Simulation summary

[r2SCAN+rVV10 on rev-vdW-DF2 geometries] (110) face of bare tungsten, ordered monolayer of the sulfonic acid C12H26O3S (R-SO3H → RSO3* + ½ H2, R = dodecyl), areal density 3.54 nm⁻², 1-molecule supercell (remark: not checked against measurements): energy change per molecule on reaction of the gas with the uncoated surface (negative if energy is released) = -3.51 eV, substrate work function before coating = 5.02 eV